| formula | space group | case | functional | remark | result |
|---|---|---|---|---|---|
| fluorine-terminated m-ZrO$_{2}$(-111) with a F surface density of 18.0 nm⁻² | - | reaction Zr* + 4 F* + 3 HBr(g) → Zr vacancy + ZrFBr3(g) + 3 HF(g) at a top Zr atom (originally bonded to 6 F; already out on the surface, 6.4 Å from its lattice site), in a rebuilt form of the surface, 1.33 nm² cell | rev-vdW-DF2//r2SCAN+rVV10 | r2SCAN+rVV10 missed its lab check on which materials etch; the surface has many rebuilt forms, and lower ones may exist; the surface is metastable, as it has a lower form | overall reaction energy per atom removed 2.67 eV |
| the aqueous reaction HCl + Zn(OH)(TeH)(H2O)2 → ZnCl(OH)(H2O)2 + TeH2 | - | undissociated molecules at 1 mol/L in pure water, no explicit solvent | ωB97M-V/SMD//B3LYP-D4 | checked against only a few measurements | Gibbs free energy of reaction at 25 °C -36.0 kJ mol⁻¹; ΔE$_{elec}$ of reaction -31.6 kJ mol⁻¹ |
| H$_{3}$O⁺-promoted acid hydrolysis of the Si-Br bond of the halogen-etched Si model cluster Si(SiH$_{3}$)$_{3}$-Br in water | - | 2 further explicit waters, etchant at 1 mol/L, associative path | ωB97M-V/C-PCM//B3LYP-D4 | this method missed its lab check; rough, as its top isn't a saddle; probably too high, as the hydronium must stay beside the bond | ΔG‡(25 °C, largest rise from reactants or any earlier minimum) 89.9 kJ mol⁻¹; lg(k/s⁻¹) per bond from Eyring theory at 25 °C and c(etchant) = 1 mol/L -3.0 |
| gaseous CClI | - | name: chloroiodomethylene | binary-encounter-Bethe (BEB) theory on G0W0 levels//ωB97X-D3(BJ) | not checked against measurements | total cross section for ionization by electron impact at 70 eV 10.7 Å²; total cross section for ionization by electron impact at 100 eV 10.0 Å²; total cross section for ionization by electron impact at 200 eV 7.49 Å²; total cross section for ionization by electron impact at 500 eV 4.20 Å²; total cross section for ionization by electron impact at 1000 eV 2.50 Å² |
| monoclinic HfO2(001) between TaC(001) electrodes | - | O atom (bonded to 2 Hf at 1.96 to 1.98 Å with an angle of 107°; 2.3 Å from the defect's centre; 3.4 Å into the monoclinic HfO2(001) from the electrode's outer plane) at an O vacancy (2.1 Å into the monoclinic HfO2(001) from the electrode's outer plane) in a stack | PBEsol ΔSCF on r2SCAN geometries | atoms' shifts narrowly missed their lab check; one small model of the interface; the stack has a lower, rebuilt form; atoms move off their sites; the oxide's binding energies are probably too high | O 1s CEBE (zero at E$_{F}$, scale calibrated to one measured line) 530.83 eV |
| bare GaN(10-10) | - | ordered monolayer of the carboxylic acid C11H5F17O2 (R-COOH → RCOO* + H*, R = 1H,1H,2H,2H-perfluorodecyl, H* on a surface anion), 2.03 molecules per nm², 1 per cell | r2SCAN+rVV10 on rev-vdW-DF2 geometries | this kind of calculation missed its lab check; such changes were mostly too negative | coating-induced work function change Δφ from the vacuum level shift under flat-band conditions -0.38 eV |
| elementary step cyclo[CH$_{2}$CH$_{2}$CHCHCH$_{2}$CHCHCH]* + O* -> cyclo[CCH$_{2}$CH$_{2}$CHCHCHCH$_{2}$CH]* + OH* on the Ir(100) surface | - | - | r2SCAN+rVV10//rev-vdW-DF2 | not checked against measurements | ΔE$_{rxn}$ (species adsorbed separately) -0.24 eV |
| InGaZnO$_{4}$ | P2/m | complex of Li incorporated on the Zn sublattice and F in an interstitial position (Li$_{Zn}$–F$_{i}$), with its cations ordered, net spin 2 μB at charge 0 and 1 μB at charge -1 | DD-r2SCAN | the same atoms are lower as another defect; such values missed their lab check | vertical optical emission energy, conduction band to defect, charge 0 before capture 0.99 eV; E$_{abs}$ for hole photoemission to the valence band from q = 0 (vertical) 3.10 eV |
| (111)-oriented copper with 9.1 × 10¹⁴ hydrogen atoms/cm² added to its bare surface | - | recoil ejection of CuH from the surface, kick along the outward normal to the group CuH as a whole with ligands that it shared with its neighbours, which has 9 Cu-Cu, 1 Cu-H and 2 H-Cu bonds to the surface and whose Cu lies 0.93 Å below the highest atom, 0.66 nm² cell at 0 K, one trajectory after a recoil of 5.359 eV, the departing fragment being the kicked atoms with any ligands that hung on them, less any that have broken away | r2SCAN molecular dynamics | - | kinetic energy of the departing fragment along the surface normal at t = 13.99 fs 4.89 eV; kinetic energy of the departing fragment along the surface normal at t = 27.11 fs 4.58 eV; kinetic energy of the departing fragment along the surface normal at t = 40.23 fs 3.94 eV; kinetic energy of the departing fragment along the surface normal at t = 55.63 fs 2.90 eV; kinetic energy of the departing fragment along the surface normal at t = 75.43 fs 1.89 eV; kinetic energy of the departing fragment along the surface normal at t = 99.63 fs 0.96 eV |
| wurtzite AlN | P6$_{3}$mc | Co incorporated on the Al sublattice (Co$_{Al}$), net spin 3 μB at charge -1 and 2 μB at charge -2 | DD-r2SCAN | such values missed their lab check | vertical electron photoionization energy of the defect in charge state -2 1.15 eV; vertical emission energy for radiative capture of a hole by the defect in charge state -2 5.50 eV |
| WCl$_{6}$* dissociation into WCl$_{5}$* and Cl* on the Si-terminated (112) surface of tetragonal WSi$_{2}$ with 18.5 preadsorbed W atoms per nm² | - | 1.24 nm² cell | harmonic transition-state theory on optB88-vdW//rev-vdW-DF2 | the same calculation in rev-vdW-DF2 missed its lab check on clean surfaces' barriers; the layer is metastable; only an estimate, as no saddle converged | log10 of the reactive sticking coefficient at 300 °C 0.0 |
| ZnO(0001) (wurtzite, hydroxylated, 5.6 bridging OH/nm²) | - | surface O atom (bonded to H and Zn, and to In of the adsorbate; 0.6 Å above the adsorbate-free surface's top heavy atom) beside the adsorbed product of the step O-H* + InCp → O-In* + CpH, coverage 0.92 per nm² | r2SCAN on r2SCAN+rVV10 geometries | the slab has an unscreened polarization field; the product may have lower forms | ground-state partial charge on O from Bader analysis -1.28 e; Bader charge of O with the core hole (hole charge included) -0.84 e |
| cubic BAs | F-43m | He in an interstitial position (He$_{i}$), in the lowest form on its migration path | r²SCAN | not checked against measurements | defect relaxation volume for q = 0 4.9 Å3 |
| bare Ru(0001) | - | band of the antisymmetric deformation of CH3 bonded to C (4 modes per cell) at the reacting site after the step ZnEt2 → ZnEt* + Et*, 1.0 nm² cell | r2SCAN+rVV10 | not checked against measurements; the product may have lower forms | infrared band strength per cell for out-of-plane polarisation 2.1 km/mol |
| reaction Mo(CH2CHCH2)Cp(CO)2* → Mo(cyclo[CCHCHCHCH])(CH2CHCH2)(CO)2* + H* on Mo(110) precovered with 9.1 NH per nm² | - | 1.75 nm² cell | optB88-vdW//rev-vdW-DF2 | the same calculation in rev-vdW-DF2 missed its lab check on clean surfaces' barriers; the layer has a lower arrangement that the search missed; the barrier may be too high, as the path starts above the reactants' lowest state; the layer rearranges into a higher form than its reference, and a lower one may exist | forward barrier E$_{a}$,fwd, referenced to the adsorbed reactant 2.56 eV; transition-state level on the energy profile, with the gas-phase reactant as zero -0.14 eV; TS energy shift, covered minus clean surface, gas-referenced 3.67 eV |
| addition WO$_{2}$Cl$_{2}$(g) + H$_{2}$S(g) → WO(OH)(SH)Cl$_{2}$(g) | - | - | transition-state theory with Eckart tunneling on PBE0-D3(BJ)//ωB97X-D3(BJ) | not checked against measurements; may be far slower at low pressure | log10 k at 100 °C (high-pressure limit, k in cm³ molecule⁻¹ s⁻¹) -20.7; log10 k at 200 °C (high-pressure limit, k in cm³ molecule⁻¹ s⁻¹) -19.3; log10 k at 300 °C (high-pressure limit, k in cm³ molecule⁻¹ s⁻¹) -18.4; log10 k at 400 °C (high-pressure limit, k in cm³ molecule⁻¹ s⁻¹) -17.6 |